Computed values

compound	space group	method	remark	ΔE<sub>mix</sub> vs. I-42m CsNa<sub>2</sub>TaS<sub>4</sub> and I-42m CsNa<sub>2</sub>TaSe<sub>4</sub> [meV atom⁻¹]
CsNa2TaSe3S	Cm	B1WC	doubtful: it includes the strain energy of another functional's geometry	-1.107
CsNa2TaSe2S2	Fmm2	r2SCAN	-	-2.825
CsNa<sub>2</sub>TaSeS<sub>3</sub>	Cm	B1WC	doubtful: it includes the strain energy of another functional's geometry	-1.294